Computed values

AlSr₂SbO₅ (space group P2₁, No. 4) / DFT-r2SCAN / magnetic moment: 0.00 μ_B/atom
Ge₃Si (space group R-3m, No. 166) / DFT-r2SCAN / mass density: 4.72 g/cc / formation energy with respect to competing phases: 172 meV atom⁻¹ / cohesive energy: 3.90 eV atom⁻¹ / density of states at the Fermi level: 0.27 per eV per atom
MnCs₂Cl₆ (space group Fm-3m, No. 225), element: Mn / r²SCAN+U+V / average U value from linear response theory with r²SCAN: 5.61 eV / average metal–ligand intersite Hubbard V from linear response (r2SCAN): 0.11 eV
ZrC₂N₄ (space group P4/nbm, No. 125) / r²SCAN+rVV10 / ΔE_f: -0.50 eV atom⁻¹
VAlFeO₅ (space group C2/c, No. 15) / r²SCAN+U / compression modulus: 176 GPa
Sc₂C₃N₆ (space group R-3c, No. 167) / DFT-r2SCAN / magnetic moment: 0.00 μ_B/atom
SnSrGe (space group P-3m1, No. 164) / r²SCAN+rVV10 / magnetic moment: 0.00 μ_B/atom
beta-Ca₃N₂(11-20) slab / DFT-r2SCAN / γ_surf: 1.07 J/m²